Simulation summary

With HSE06 hybrid DFT, we obtain for a C dopant on an O site neighboring a Mg dopant on a Hf site in ordered Hf0.5Zr0.5O2 in Pc, No. 7 (polar orthorhombic phase, Hf and Zr in alternate (001) planes, charge +1, spin 1/2, on the O site with 2 Hf and 1 Zr at a mean 2.11 Å, about C1 symmetry, nucleus: Zr with 7 O at 2.10 to 2.30 Å, 2.98 Å from the atom with the most spin) (remark: this charge is never the stable one; the isotropic part is numerically unsure by about 3 MHz; the isotropic part lacks core polarization) a zirconium-91 principal hyperfine coupling (smallest in magnitude) of -18.9 MHz, an intermediate-magnitude principal value of the ⁹¹Zr hyperfine tensor of -19.6 MHz and a zirconium-91 principal hyperfine coupling (largest in magnitude) of -25.3 MHz.
Calculations on a S dopant on a N site neighboring a Zr dopant on an Al site in wurtzite aluminum nitride (charge 0, spin 1, about C3v symmetry, nucleus: N with 4 Al at 1.92 to 1.96 Å and 1 Zr at 2.46 Å, 2.46 Å from the atom with the most spin) with HSE06 hybrid DFT yield a ¹⁴N A-tensor eigenvalue of smallest magnitude of -0.61 MHz, a ¹⁴N HFC principal value A_ii (second largest in magnitude) of -0.61 MHz, a largest-magnitude principal component of the nitrogen-14 hyperfine interaction of -2.68 MHz and a core spin-polarisation contribution to the ¹⁴N Fermi contact term of -0.58 MHz.
Calculations on an O atom (bonded to 2 In and 2 Zn; 2.96 Å from the defect) at an O vacancy with one H 2.2 Å away (charge -1; as H on metal; the missing O was bonded to 4 Zn; the metals nearest to the vacant site are Zn at 1.6 Å, Zn at 1.6 Å, Zn at 1.9 Å, Zn at 2.3 Å and Zn at 3.4 Å) in amorphous In-Zn-O with In:Zn = 1:5 with r2SCAN meta-GGA (remark: not checked against measurements; a learned potential made the glass; it may ionize in a larger cell; metals trap two of the electrons, and in HSE06 such forms are almost never as stable as charge +1; without the cell's charged background, about 0.2 eV higher per unit of positive charge; with the core hole its sign may differ) yield an initial-state ΔBE(O 1s) vs. the O mean in the defect-free film of 0.09 eV and an initial-state O 1s core-level shift (CLS) from the same atom's binding energy in the pristine structure of -0.05 eV.
Calculations on a C dopant on an O site neighboring a missing O atom in monoclinic hafnia in P2_1/c, No. 14 (first O site 4-coordinate by Hf, mean 2.20 Å, second O site 4-coordinate by Hf, mean 2.20 Å, spin-only moments 1 μB (charge -1) and 0 μB (charge -2), charge -1 in a higher-lying local minimum) with HISS yield a ΔQ (-1/-2) of 2.79 amu^½ Å and a max. atomic displacement, -1/-2 of 0.10 Å.